DFT results

At the r²SCAN+U level, CsTlNi2Mo3O12 [P213, cubic] shows an E_f of -1.81 eV/atom. According to r²SCAN+rVV10, KZnAs [P-6m2] has a magnetic moment per atom of 0.00 Bohr magnetons per atom. At the HSE06 level, MgGa2SiAs4 [Pmn21, orthorhombic] shows a calculated bandgap of 1.61 eV. At the r2SCAN level, M-YTaO4 [C2/c, monoclinic] shows a magnetic moment per atom of 0.00 Bohr magnetons per atom.